Computed values

monoclinic RuCoSi2(100) in P21, No. 4, film 9.1 angstroms in thickness
functional: GGA-PBEsol
density of states within about 0.2 eV of the Fermi energy: 0.479 states/eV per atom